First-principles data

r²SCAN+rVV10 predicts that the reaction O-H* + CoCp2 → O-Co(C5H5)* + CpH (CoCp2 = bis(cyclopentadienyl)cobalt) on amorphous HfO2 with 6.7 OH per nm² (1.19 nm² cell) (remark: not checked against measurements; one patch of a glass that a learned potential made) has a ΔE_rxn (separated reactants → adsorbed products) of -0.48 eV.